Simulation summary

With r2SCAN meta-GGA, we obtain for the (101) surface of MoMn2B4 (space group Immm) an E_vac − EF of 4.73 eV. With r²SCAN+rVV10, we obtain for the (101̄0) face of V₂MnCo₃ (space group P3̄m1, no. 164) an E_vac − EF of 4.21 eV. Calculations on the (011) face of ZnSn₂Sb₂ (space group Imma, no. 74) with r²SCAN+rVV10 yield an E_vac − EF of 4.65 eV. With r2SCAN meta-GGA, we obtain for the (100) surface of L10 CrPt (space group P4/mmm) an E_vac − EF of 4.36 eV. Calculations on the (001) face of Th₅Co₂Pd₁₃ (space group C2/m, no. 12) (no spin) with r2SCAN meta-GGA yield an E_vac − EF of 4.22 eV. With r2SCAN meta-GGA, we obtain for the (101̄2) face of YCoSi (space group P6₃/mmc, no. 194) an E_vac − EF of 3.92 eV. With r²SCAN+rVV10, we obtain for the (001) face of Ag₃CuTeS (space group P2₁/m, no. 11) an E_vac − EF of 5.01 eV. Calculations on the (001) face of MnFe (space group Imma, no. 74) with r2SCAN meta-GGA yield an E_vac − EF of 4.12 eV. With r2SCAN meta-GGA, we obtain for the (011̄4) face of ScMo₂Re₂C₄ (space group P3̄m1, no. 164) an E_vac − EF of 4.06 eV. With r2SCAN meta-GGA, we obtain for the (101) surface of Fe2CoNi (space group P4/mmm) an E_vac − EF of 4.28 eV. Calculations on the (101̄0) face of VBN₂ (space group P6₃mc, no. 186) with r2SCAN meta-GGA yield an E_vac − EF of 3.73 eV. With r2SCAN meta-GGA, we obtain for the (101̄7) face of Ba₄Os₃O₁₂ (space group R3̄m, no. 166) an E_vac − EF of 4.64 eV. With r2SCAN meta-GGA, we obtain for the (140) face of V₃CoNi₂Si₃ (space group Amm2, no. 38) an E_vac − EF of 4.52 eV. Calculations on the (001) face of Pd₃RhSe₄ (space group P2/m, no. 10) with r2SCAN meta-GGA yield an E_vac − EF of 5.06 eV. Calculations on the (311) face of Sr₂CoPd₆ (space group Fm3̄m, no. 225) with r2SCAN meta-GGA yield an E_vac − EF of 3.72 eV. With r2SCAN meta-GGA, we obtain for the (11-20) surface of LuScVFe3 (space group R3m) an E_vac − EF of 3.92 eV.